Calculated properties

| compound | symmetry | case | observed | functional | computed Eg [eV] |
|---|---|---|---|---|---|
| Zn2Y2Cu2As3P | Cm | +1% biaxial strain in the (001) plane | - | HSE | 0.5 |
| Nb2Al | P63/mmc | - | Nb2Al (P42/mnm): band gap 0 eV (a metal, no gap) | HSE | 0.0 |
| LaY | P4/mmm | - | LaY (phase not stated): band gap 0 eV (a metal, no gap) | GGA-PBEsol | 0.0 |
| rhombohedral Ga7NP3Sb3 | No. 160 | - | - | HSE | 0.0 |
| orthorhombic SiSe2 | No. 72 | at 6 GPa | SiSe2 (phase not stated) at ambient pressure: band gap 2.4 eV | GW (G₀W₀@HSE06) | 2.5 |
| hexagonal ordered Cs0.5Rb0.5LaO2 | No. 187 | - | - | LDA (VWN) | 3.0 |
| monoclinic VSi3C4 | No. 8 | - | - | PBEsol+DMFT | 0.0 |
| SrN6 | Fddd | - | - | MN12-SX | 5.0 |
| triclinic SrCuAgGeS3Se | No. 1 | - | - | HSE | 1.4 |
| trigonal ordered GeS0.5Se1.5 | No. 164 | - | - | HISS+SOC | 0.6 |
| monoclinic ordered GeS1.5Se0.5 | No. 8 | - | - | B3PW91 | 2.7 |
| trigonal Y2O2Se | No. 164 | - | - | ωB97X | 7.8 |
| VCo3 | Pm-3m | - | - | r²SCAN+rVV10 | 0.0 |
| rhombohedral BaPbTe2 | No. 166 | - | - | GW (G₀W₀@PBE) | 2.2 |
| tetragonal Pd2NiRu5 | No. 139 | - | - | WC | 0.0 |
| GaAlB2Sb4 | Pmm2 | +2% biaxial strain in the (001) plane | - | GGA-PBEsol | 0.0 |
| HfTi3Sn2C6 | P3m1 | - | - | HSE | 1.5 |
| rhombohedral Se4O9 | No. 148 | -1% biaxial strain in the (0001) plane | - | DD-PBE0 | 3.1 |
| orthorhombic In2S3 | No. 44 | +2% uniaxial strain along [100], other dimensions held | unstrained In2S3 (β, I41/amd): band gap 2.0 eV (direct) | PBEsol+D3 | 0.7 |
| rhombohedral SrPbSn2O6 | No. 146 | - | - | r²SCAN | 3.0 |
| beta-MoGe2 | I4/mmm | -2.4% uniaxial strain along [100] | unstrained MoGe2 (phase not stated): band gap 0 eV (metallic, no gap) | rSCAN | 0.0 |
| cubic RuRhCdSn | No. 216 | - | - | HSE | 0.0 |
| TlAlS2 | I4/mcm | - | - | LAK | 0.0 |
| orthorhombic AgCu2AsO4 | No. 31 | - | - | HSE | 0.6 |
| hexagonal PtNi2Cu3 | No. 187 | - | - | HSE | 0.0 |
| trigonal Mg2CdZn3Te6 | No. 156 | +1.6% biaxial strain in the (0001) plane | - | LDA | 1.2 |
| monoclinic ordered In0.5Ga0.5P0.5Sb0.5 | No. 11 | on the lattice of InAlPSb | - | HSE | 0.0 |
| BaAl2AgSi | I4mm | - | - | HSE | 0.0 |
| rhombohedral ordered Cd0.6Hg0.4Te | No. 160 | - | - | HSE | 0.7 |
| trigonal NiPtSn2 | No. 164 | on the lattice of NiPtBi2 | - | HSEsol | 0.0 |
| rhombohedral Sr3Ca3SiS8 | No. 166 | - | - | rev-vdW-DF2 | 1.1 |
| AlB2-type TiB2 | P6/mmm | +2.4% biaxial strain in the (10-10) plane | unstrained TiB2 (P6/mmm): band gap 0 eV (a metal, no gap) | HSEsol | 0.0 |